Crystal, System, Method, Remark, Result
Tm-substituted polar orthorhombic HfO2 with Tm on 6.25% of cation sites and 1.56% of the O sites vacant to compensate it, "stress-free, one quasi-random Hf30Tm2O63 cell, single domain, axis 1 the long one and 3 along the polarization as counted from fluorite", LDA, not checked against measurements, "d33 piezoelectric coefficient -2.5 pm/V; d31 piezoelectric coefficient -0.8 pm/V; d32 piezoelectric coefficient -2.0 pm/V; d15 piezoelectric coefficient -1.2 pm/V; d24 piezoelectric coefficient 7.6 pm/V; d33,f with in-plane substrate clamping, along c -3.49 pm/V"
polar orthorhombic (Pca21) ZrO2 with N on 3.12% of the anion sites and Cl on 3.12% of the anion sites, "stress-free, Zr32O60N2Cl2 cell, single domain, axis 1 the long one and 3 along the polarization as counted from fluorite", PBEsol, not checked against measurements, "d33 piezoelectric coefficient -2.3 pm/V; d31 piezoelectric coefficient -2.5 pm/V; d32 piezoelectric coefficient -3.4 pm/V; d15 piezoelectric coefficient -3.8 pm/V; d24 piezoelectric coefficient 8.9 pm/V; d33,f with in-plane substrate clamping, along c -4.26 pm/V"
"Y- and V-codoped o-HfO2 (Pca2₁), Y at 6.25% and V at 6.25% of the cation sublattice", "stress-free, one quasi-random Hf28Y2V2O64 cell, single domain, axis 1 the long one and 3 along the polarization as counted from fluorite", PBEsol, not checked against measurements; functionals disagree widely, "d33 piezoelectric coefficient -1.4 pm/V; d33,f with in-plane substrate clamping, along c -3.46 pm/V"
polar orthorhombic (Pca21) HfO2 with Y on 6.25% of the cation sites and Mo on 3.12% of the cation sites, "stress-free, one quasi-random Hf29Y2MoO64 cell, single domain, axis 1 the long one and 3 along the polarization as counted from fluorite", PBEsol, not checked against measurements, "d33 piezoelectric coefficient -2.1 pm/V; d31 piezoelectric coefficient -3.7 pm/V; d32 piezoelectric coefficient -2.1 pm/V; d15 piezoelectric coefficient -2.8 pm/V; d24 piezoelectric coefficient 8.3 pm/V; d33,f with in-plane substrate clamping, along c -3.86 pm/V"
polar orthorhombic (Pca21) HfO2 with Se on 6.25% of the anion sites, "stress-free, Hf32O60Se4 cell, single domain, axis 1 the long one and 3 along the polarization as counted from fluorite", HSE06, not checked against measurements, "d33 piezoelectric coefficient -3.9 pm/V; d31 piezoelectric coefficient -3.1 pm/V; d32 piezoelectric coefficient 0.9 pm/V; d15 piezoelectric coefficient -1.6 pm/V; d24 piezoelectric coefficient 5.4 pm/V; d33,f with in-plane substrate clamping, along c -4.51 pm/V"
wurtzite AlN with Sr on 25% of the cation sites and Ge on 25% of the cation sites, "stress-free, one quasi-random Al24Sr12Ge12N48 cell, single domain", LDA, the same calculation in r2SCAN+rVV10 missed its lab check, "d33 piezoelectric coefficient 5.6 pm/V; d31 piezoelectric coefficient -2.6 pm/V; d15 piezoelectric coefficient -4.3 pm/V; d33,f with in-plane substrate clamping, along c 3.74 pm/V"
polar orthorhombic (Pca21) HfO2 with Sc on 6.25% of the cation sites and H on 3.12% of the anion sites, "stress-free, one quasi-random Hf30Sc2O62H2 cell, single domain, axis 1 the long one and 3 along the polarization as counted from fluorite", r2SCAN, not checked against measurements, "d33 piezoelectric coefficient -1.3 pm/V; d31 piezoelectric coefficient -3.5 pm/V; d32 piezoelectric coefficient -1.9 pm/V; d15 piezoelectric coefficient -3.2 pm/V; d24 piezoelectric coefficient 5.9 pm/V; d33,f with in-plane substrate clamping, along c -2.81 pm/V"
non-centrosymmetric orthorhombic Pca21 HfO2 with S on 6.25% of the anion positions, "stress-free, Hf32O60S4 cell, single domain, axis 1 the long one and 3 along the polarization as counted from fluorite", PBEsol, not checked against measurements, "d33 piezoelectric coefficient -3.9 pm/V; d31 piezoelectric coefficient 0.2 pm/V; d32 piezoelectric coefficient -3.9 pm/V; d15 piezoelectric coefficient -3.0 pm/V; d24 piezoelectric coefficient 9.9 pm/V; d33,f with in-plane substrate clamping, along c -5.33 pm/V"